Computed values

## WNaF6 in C2/m, element: K
the filling of voids (a learned potential's choice of filling) results
potassium atoms accommodated per host formula unit: 1